compound; symmetry; case; functional; remark; result; observed
cubic Mg₂SiO₄; Fd-3m; temperature: 300, grain: 20; PBEsol; -; "largest principal value of the PBEsol BTE lattice thermal conductivity tensor at 300 K 30.19 W/m·K; PBEsol-BTE mean phonon thermal conductivity at 300 K neglecting phonon-isotope scattering 31.12 W/m·K; 4ph share of the total scattering rate of heat-carrying phonons in a PBEsol phonon BTE calculation at 300 K 3.8 %; MFP above which phonons contribute half of κL at 300 K from the Boltzmann transport equation with PBEsol 58.5 nm; a-axis lattice thermal conductivity at 300 K (BTE, PBEsol) 30.19 W/m·K; lattice thermal conductivity along the b axis at 300 K from the Boltzmann transport equation with PBEsol 30.19 W/m·K"; Mg2SiO4 (forsterite, Pnma): thermal conductivity 3 W/(m K) (ceramic, approximate typical value)
monoclinic GeAsTe; C2/m; -; rev-vdW-DF2; -; volume 27.5 Å^3/atom; -
La2SiP; Cmcm; temperature: 300, mass of: La, mass: 30.0; Boltzmann equation in r2SCAN, with La's mass set to 30; -; "average phonon linewidth-to-frequency ratio at 300 K from the r2SCAN Boltzmann transport equation with the mass of one element modified 0.63 %; share of κ_lat due to interband phonon tunnelling at 300 K (r2SCAN, Boltzmann equation, mass substitution on one element) 1.33 %; Γ_4ph/Γ_total of heat-carrying phonons at 300 K (r2SCAN, BTE, mass of one element changed) 13.2 %; mean free path above which phonons carry half of the heat at 300 K (Boltzmann transport equation, r²SCAN, altered mass for one element) 40.1 nm"; -
rhombohedral Au₆Cd₈Al; R-3; (10-11) surface plane; r²SCAN; perhaps lowered by a distortion; surface energy σ 0.83 J m-2; -
orthorhombic MgPd₄Pt; Cmmm; -; r2SCAN, from the Fermi surface; -; mean free-carrier plasma frequency ωpl 4.44 eV; -
tetragonal Ti₂Si; I4/mcm; (321) surface plane; PBEsol; -; surface energy σ 2.59 J m-2; -
trigonal Sc₃Ru₂Au; P-3m1; -; Meep, on r2SCAN; -; "wire-grid extinction ratio (ER) at λ = 365 nm 39.0 dB; WGP transmittance at 365 nm 63 %"; -
orthorhombic Zr₂BC; Cmcm; -; r²SCAN; -; lowest principal value of ρe-ph at 300 K from r2SCAN with any correction for spin-orbit interaction 18.86 μΩ cm; -